Calculated properties

formula; symmetry; method; wavenumber of the lowest-lying optical phonon at the Brillouin zone centre (negative if imaginary) [1/cm]
Ba₂O₉SrZr₃; P3̄m1, trigonal; SevenNet-l3i5 (machine-learned potential); -99.47